Calculated properties

1. ZrHfSeSO4, 2D sheet: LDA (remark: doubtful: the cell and its end members may not have kept one structure) mixing energy relative to isostructural HfZrSeS5 and HfZrSeO5 sheets -160.6 meV/atom